1. (10-10) hexagonal Zr2CoGa3 surface [No. 194], d_slab = 4.5 Å: r2SCAN N(E) within ~0.2 eV of EF 0.706 states/eV per atom, maximum site-projected spin moment 1.505 μB